## V3Ru3Ga2 in R3m
r2SCAN results
volume: 13 Å³/atom

## Hf3TiS4Se4 in P-3m1, +1% biaxial strain parallel to (0001)
rev-vdW-DF2 results
density of states within about 0.4 eV of the Fermi level: 0.189 states/eV per atom
energy relative to the unstrained cell: 1.823 meV/atom
mean in-plane stress, positive in tension: 1.403 GPa

## TiNi4Au in F-43m, at 7.5 GPa
OFR2 results
density of states within about 0.2 eV of the Fermi level: 0.609 states/eV per atom

## LuSnO in P4/nmm, on the lattice of GdSnO
HSE06 results
theoretical band gap: 0.0 eV

## zirconium triselenide in P21/m, +0.75% [010]/[100] shear strain
HSE06+D3 results
mean distance to the nearest neighbour: 2.529 Å
shortest distance from Zr to its first shell of neighbours: 2.723 Å
longest distance from Zr to its first shell of neighbours: 2.871 Å

## Sc4Pd3In in R-3m
PBEsol results
density of states within about 0.2 eV of the Fermi level: 0.653 states/eV per atom
shear modulus (Hill average): 36.77 GPa
Young's modulus (Hill average): 99.23 GPa
elastic constant C11: 163.3 GPa
elastic constant C12: 91.79 GPa
elastic constant C13: 75.06 GPa

## Ba6SnO8 in Fm-3m, under biaxial strain of +3% in the (001) plane, other dimensions fixed
PBEsol results
remark: doubtful: two programs disagree under PBEsol
energy relative to the unstrained cell: 19.05 meV/atom

## Pt2FeSi in Fmmm
PBEsol results
volume: 13 Å³/atom